[rev-vdW-DF2] TaBr adsorbed on Al-terminated Al3Ta(110): shortest Ta–Al bond length between adsorbate and surface = 2.63 Å, r(Ta–Br) within the adsorbate = 2.43 Å